Calculated properties

zincblende BN, Mn_B, total spin moment of 1 μB in the +1 charge state and 2 μB in the 0 charge state, with a metastable structure in the 0 charge state
functional: DD-r²SCAN
remark: a lower electronic state was found
transition level above valence band (+1/0): 2.52 eV
transition level below conduction band (+1/0): 4.16 eV

Si-I, As_Si–F_i complex, total spin moment of 0 μB in the +2 charge state and 1 μB in the +1 charge state
functional: r²SCAN
remark: one charge is never the lowest (negative U); the pair isn't bound at some charges; this method missed its lab check
transition level above valence band (+2/+1): 0.40 eV
transition level below conduction band (+2/+1): 0.37 eV

Al2MgO4 spinel (No. 227), Hf_Mg
functional: DD-RSH-CAM
remark: spin-orbit coupling matters here, and is left out; less sure for a partly filled d or f shell; a charge may not be stable; the host's gap may be too wide
transition level above valence band (+1/0): 8.16 eV
transition level below conduction band (+1/0): 1.08 eV
transition level above valence band (0/-1): 8.26 eV
transition level below conduction band (0/-1): 0.98 eV

4H-CSi, B_Si–V_Si complex, most favourable atomic arrangement for each defect charge
functional: HSE
remark: the spin is unsure; the pair may not be bound; its two charges lie on unlike sites or axes; not checked against measurements
transition level above valence band (-2/-3): 2.69 eV
pressure coefficient of the transition level's height above the valence band (-2/-3): 10 meV/GPa
pressure coefficient of the transition level's depth below the conduction band (-2/-3): -8 meV/GPa

yttrium aluminum garnet (Al5O12Y3), Pb_Al, at the 16a Wyckoff position with 6 O nearest neighbours, average distance 1.92 Å
functional: HSE
remark: spin-orbit coupling matters here, and is left out; the host's gap may be too narrow; this method missed its lab check
transition level above valence band (+1/-1): 3.77 eV
transition level below conduction band (+1/-1): 2.51 eV

Ti interstitial in hydrogenated amorphous silicon nitride (a-SiN:H, 20 at.% H), cell average, taking the minimum-energy configuration from each cell
functional: r²SCAN
remark: not checked against measurements; the glass is a bond-switching model
transition level above valence band (+3/+2): 0.47 eV
transition level above valence band (+2/+1): 0.83 eV
transition level above valence band (+1/0): 2.14 eV

bixbyite La2O3, N_O
functional: G0W0 from r²SCAN + r²SCAN relaxation energies
remark: r2SCAN misplaces the host's 4f levels; the host's gap may be too narrow; not converged with the cell's size; not checked against measurements
transition level above valence band (0/-1): 2.43 eV

GaAl7N8 (Cm), interstitial Ar, an ordered alloy
functional: r²SCAN with HSE06 band edges
remark: the carriers may be the host's own; a lower state may be missing; the guest may have taken a host atom's site; a charge may not be stable; an unsure finite-size correction; the host's gap may be too narrow
transition level above valence band (+4/+3): 0.15 eV
transition level below conduction band (+4/+3): 5.07 eV

Al3As4In (No. 215), Nb_Al, ordered alloy
functional: HSE
remark: less sure for a partly filled d or f shell
transition level above valence band (+1/0): 0.72 eV
transition level below conduction band (+1/0): 1.43 eV
transition level above valence band (0/-1): 2.02 eV
transition level below conduction band (0/-1): 0.13 eV

monoclinic Ga2O3, O_i, total spin moment of 1 μB in the +1 charge state and 0 μB in the 0 charge state
functional: HSE
transition level above valence band (+1/0): 1.46 eV
transition level below conduction band (+1/0): 2.75 eV

Al7N8Sc (No. 8), Pd_i, ordered alloy
functional: G0W0 from r²SCAN + r²SCAN relaxation energies
remark: a lower state may be missing; not converged with the cell's size; less sure for a partly filled d or f shell; the host's gap may be too narrow; not checked against measurements
transition level above valence band (+1/0): 1.87 eV

rutile TiO2 (P42/mnm), interstitial Cl
functional: r²SCAN with HSE06 band edges
remark: a lower state may be missing; a charge may not be stable; the host's gap is unsure; the guest may have taken a host atom's site
transition level above valence band (+3/+1): 1.46 eV
transition level below conduction band (+3/+1): 1.92 eV

Al3N4Y (No. 8), Be_Al, alloy with ordered site occupancy, 2a crystallographic site with 4 adjacent nitrogen atoms, 1.92 Å away on average
functional: HSE
remark: the carriers may be the host's own; a charge may not be stable; the host's gap may be too narrow; not checked against measurements
transition level above valence band (+3/+2): 0.42 eV
transition level below conduction band (+3/+2): 3.31 eV

baddeleyite-type HfO2, Ba_Hf–N_O complex, most favourable atomic arrangement for each defect charge
functional: r²SCAN
remark: not checked against measurements
transition level above valence band (+2/-1): 1.19 eV
pressure coefficient of the transition level's height above the valence band (+2/-1): 10 meV/GPa
pressure coefficient of the transition level's depth below the conduction band (+2/-1): -4 meV/GPa

C-type O3Sc2, Mo_i
functional: r²SCAN with HSE06 band edges
remark: a lower state may be missing; less sure for a partly filled d or f shell; an unsure finite-size correction; the host's gap may be too narrow
transition level above valence band (+3/+1): 2.89 eV
transition level below conduction band (+3/+1): 2.80 eV

wurtzite GaN (No. 186), P_N–H_i complex, total spin moment of 1 μB in the 0 charge state and 0 μB in the -1 charge state, with a metastable structure in the 0 charge state
functional: HISS
remark: one charge is never the lowest (negative U); this method missed its lab check
transition level above valence band (0/-1): 2.08 eV
transition level below conduction band (0/-1): 1.98 eV

GaInO4Zn (No. 10), Al_Zn–O_i complex, ordered cations, spin moment of 1 μB in the 0 charge state and 0 μB in the -1 charge state
functional: r²SCAN
remark: one charge is never the lowest (negative U); this method missed its lab check
transition level above valence band (0/-1): 0.98 eV
transition level below conduction band (0/-1): 0.81 eV

monoclinic O2Zr, F_O, at the O site with 3 Zr neighbors (average distance 2.09 Å), spin moment 0 μB in the +1 charge state and 1 μB in the 0 charge state
functional: HISS
remark: this method missed its lab check
transition level above valence band (+1/0): 5.84 eV
transition level below conduction band (+1/0): 0.30 eV

HfO4Zr (No. 4), Re_Zr, ordered alloy
functional: r²SCAN with HSE06 band edges
remark: spin-orbit coupling matters here, and is left out; less sure for a partly filled d or f shell; the host's gap may be too narrow
transition level above valence band (0/-1): 4.22 eV
transition level below conduction band (0/-1): 1.48 eV

Mg3CdTe4 (P-43m), Y on Mg's site, an ordered alloy
functional: G0W0 from r²SCAN + r²SCAN+rVV10 relaxation energies
remark: the carriers may be the host's own; spin-orbit coupling matters here, and is left out; less sure for a partly filled d or f shell; the host's gap may be too narrow; not converged with the cell's size; not checked against measurements
transition level above valence band (+1/-1): 2.86 eV

beta-N4Si3 (No. 176), Hf_Si–V_N complex, at the N site with 3 Si neighbors (average distance 1.74 Å), spin moment 1 μB in the -2 charge state and 0 μB in the -3 charge state
functional: r²SCAN
remark: this method missed its lab check
transition level above valence band (-2/-3): 4.82 eV
transition level below conduction band (-2/-3): 0.17 eV

O-site N in amorphous Ga-Zn mixed oxide ([Ga]:[Zn] = 2:1), O site, originally CN = 3 with r(O–Ga) = 1.82, 1.95 Å and r(O–Zn) = 1.98 Å
functional: HSE
remark: a learned potential made the glass; not checked against measurements, and a related check on crystals missed; one site in one model
transition level above valence band (+1/-1): 2.29 eV

zincblende GeSi (No. 216), V_Ge–H_i complex, ordered compound, not a random alloy, M_tot(q = 0) = 1 μB, M_tot(q = -1) = 0 μB
functional: DD-r²SCAN
remark: the same atoms are lower as another defect; the spin is unsure
transition level above valence band (0/-1): 0.50 eV
transition level below conduction band (0/-1): 0.60 eV

α-quartz O2Si (No. 154), Hf_Si–Cu_i complex, most favourable atomic arrangement for each defect charge
functional: HSE
remark: not checked against measurements
transition level above valence band (+2/+1): 1.41 eV
pressure coefficient of the transition level's height above the valence band (+2/+1): 82 meV/GPa
pressure coefficient of the transition level's depth below the conduction band (+2/+1): 23 meV/GPa

MgSe4Zn3 (No. 215), Ga_Zn, ordered alloy
functional: HSE06 + a hydrogenic model with r²SCAN's band mass
remark: the host's gap may be too narrow; this method missed its lab check
transition level above valence band (+1/0): 2.61 eV
transition level below conduction band (+1/0): 0.03 eV

1T-HfS2 (No. 164), Pd_Hf
functional: G0W0 from r²SCAN + r²SCAN+rVV10 relaxation energies
remark: less sure for a partly filled d or f shell; a lower state may be missing; not converged with the cell's size; not checked against measurements
transition level above valence band (0/-1): 1.30 eV

an extra Ag atom in organosilicate glass (SiCOH) with one methyl group to three Si, mean over cells' lowest sites
functional: r²SCAN
remark: not checked against measurements; the glass is a bond-switching model; inside a band
transition level above valence band (+2/+1): -0.66 eV

wurtzite CdS, Pb_Cd
functional: G0W0 from r²SCAN + r²SCAN+rVV10 relaxation energies
remark: spin-orbit coupling matters here, and is left out; not converged with the cell's size; not checked against measurements
transition level above valence band (+2/+1): 0.56 eV
transition level above valence band (+1/0): 0.98 eV

AlGa3P4 (No. 215), Cr_i, ordered alloy
functional: HSE
remark: a lower state may be missing; a less sure level; may be too deep; less sure for a partly filled d or f shell; this method missed its lab check
transition level above valence band (+1/0): 2.20 eV
transition level below conduction band (+1/0): 0.08 eV

wurtzite AlN (No. 186), Pd_Al, total spin moment of 1 μB in the -2 charge state and 0 μB in the -3 charge state
functional: r²SCAN
remark: this method missed its lab check
transition level above valence band (-2/-3): 3.81 eV
transition level below conduction band (-2/-3): 1.10 eV

cubic O3Y2 (No. 206), Co_Y, at the Y site with 6 O neighbors (average distance 2.28 Å), spin moment 5 μB in the +3 charge state and 6 μB in the +2 charge state
functional: r²SCAN
remark: the same atoms are lower as another defect; may be a broken-symmetry spin state; the spin is unsure; one charge would lose its carrier to a band; the host itself traps this carrier about as well; this method missed its lab check
transition level above valence band (+3/+2): -0.39 eV
transition level below conduction band (+3/+2): 5.06 eV

BiSbTe3 (No. 10), Re_Bi, ordered alloy
functional: DD-RSH-CAM
remark: an unsure finite-size correction; spin-orbit coupling matters here, and is left out; less sure for a partly filled d or f shell; this method missed its lab check
transition level above valence band (+1/0): 0.36 eV
transition level below conduction band (+1/0): 0.11 eV